Simulation summary

amorphous InGaZnO4, O atom (bonded to 1 In, 1 Ga and 1 Zn; 2.82 Å from the defect) at an O vacancy (charge 0; the missing O was bonded to 1 In, 1 Ga and 1 Zn; nearest metals In at 1.6 Å, Ga at 1.6 Å, Zn at 2.7 Å, Zn at 3.1 Å and Ga at 3.4 Å) / HSE06 on r2SCAN geometries (remark: such values missed their lab check; a learned potential made the glass) / oxygen-17 quadrupolar coupling C_Q: 5.07 MHz